When a Zn atom (bonded to 5 O; to 4 O without the defect; 3.18 Å from the defect) at interstitial H (charge +1; as a hydroxyl; nearest metals Zn at 2.2 Å, In at 2.6 Å, Ga at 2.7 Å, In at 2.8 Å and Ga at 2.9 Å) in amorphous InGaZnO4 is calculated with HSE06 on r2SCAN geometries (remark: such values missed their lab check; a learned potential made the glass), the ⁶⁷Zn C_Q is -30.4 MHz.

We ran LAK on r2SCAN geometries on a Zn atom (bonded to 4 O; to 5 O without the defect; 2.99 Å from the defect) at interstitial H (charge -1; as H on metal; nearest metals In at 1.8 Å, In at 2.0 Å, In at 2.9 Å, Zn at 3.0 Å and Zn at 3.0 Å) in amorphous In-Ga-Zn-O (In:Ga:Zn = 1:1:2) (remark: such values missed their lab check; a learned potential made the glass; usually not the lowest form at this charge; includes a lasting rearrangement of the glass; the sign means little, as η is near 1) and found that its ⁶⁷Zn C_Q is 10.9 MHz.

We ran PBEsol on r2SCAN geometries on the O PKA in HfO2 (monoclinic baddeleyite structure, axes a < b < c, β = 99°, bonded to 3 Hf, 192-atom cell at 0 K, kicked about 3° off the line of one of its bonds, towards that neighbour, 3° from pointing at a bonded neighbour, 68° from the c axis, on a line that passes 0.1 Å from the Hf atom 2.0 Å ahead, one trajectory after a recoil of 35.7 eV) (remark: not checked against measurements; the pseudopotentials are a few % off in the closest collision) and found that its trajectory's peak potential energy above that of the defect-free crystal is 32.54 eV.

When Ti–O bond cleavage in TiF3-OTi(OH)3 (a cluster model of TiO2) by H3PO4 in aqueous solution (3 further explicit waters, etchant at 1 mol/L, a path on which the metal first binds the new group) is calculated with LC-ωPBE-D3(BJ)/SMD//B3LYP-D4 (remark: this method missed its lab check; the metal has fewer neighbors than in many solids, so may react far more easily than its film; the metal may hold too few waters; ωB97M-V's barriers on metals are below measured ones; forms with a further bridge, which can be much lower, were left out), the Δ‡G at 25 °C (greatest increase from the reactants or any preceding local minimum) is 36.9 kJ mol⁻¹ and the log10 of the pseudo-first-order Eyring rate constant per bond in s⁻¹ at 25 °C and 1 mol/L etchant is 6.3.

When the reaction O-HfCl3* + NH3 → O-HfCl2(NH2)* + HCl (co-reactant's ligand exchange; following O-H* + HfCl4 → O-HfCl3* + HCl; the grafted Hf is bonded to one O and one OH of the surface) on OH-terminated α-cristobalite SiO2(101), 4.9 single SiOH/nm² (1.63 nm² cell) is calculated with transition-state theory on r2SCAN+rVV10 (remark: this method missed its lab check on barriers; the products lie above the transition state; the saddle may be that of another motion), the log10 r (r in s⁻¹ per free site), from the gas phase at 1 Torr and 300 °C is -1.9, the log10 r (r in s⁻¹ per free site), from the gas phase at 1 Torr and 400 °C is -1.0, the log10[k(100 °C)/s⁻¹], starting from the adsorbed state is -9.3, the log10[k(200 °C)/s⁻¹], starting from the adsorbed state is -4.3, the log10[k(300 °C)/s⁻¹], starting from the adsorbed state is -1.0 and the log10[k(400 °C)/s⁻¹], starting from the adsorbed state is 1.3.

We ran r2SCAN+rVV10 on Pca2₁ ZrO2 with 3.12% Zn on cation sites, compensated by vacancies on 1.56% of O sites ((111) film at -2% biaxial strain, one quasi-random Zr31ZnO63 cell) and found that its mean net Bader charge of Zn is 1.37 e, its mean net Bader charge of Zr is 2.68 e and its mean net Bader charge of O is -1.34 e.

When a layer of N* adatoms on Si-terminated TiSi(210) (axis convention b < c < a) (0.97 nm² cell) is calculated with r2SCAN+rVV10//rev-vdW-DF2 (remark: not checked against measurements; may be too high, as it was run without spin), the integral formation energy per adsorbate at 1.0 nm⁻², referred to gaseous N2 is -1.29 eV, the integral formation energy per adsorbate at 4.1 nm⁻², referred to gaseous N2 is -1.28 eV, the integral formation energy per adsorbate at 6.2 nm⁻², referred to gaseous N2 is -1.22 eV and the integral formation energy per adsorbate at 8.2 nm⁻², referred to gaseous N2 is -1.17 eV.

When gaseous Al(OEt)3 (name: triethoxoaluminium) is calculated with r2SCAN-D4//ωB97X-D3(BJ) (remark: not checked against measurements), the vertical ionization potential is 9.06 eV, the first adiabatic ionization energy is 8.84 eV, the AEA is 0.33 eV and the anion vertical electron detachment energy (VEDE) is 1.42 eV.